compound & symmetry & case & functional & surface energy σ [J/m^2] \\
\hline
ordered Mg0.5Zn0.5O & #40 & (100) face, 14.8 Å thick film & PBE & 1.28 \\
ordered Mg0.25Zn0.75O & #156 & (11-20) face, 4.9 Å thick film & PBEsol & 1.18 \\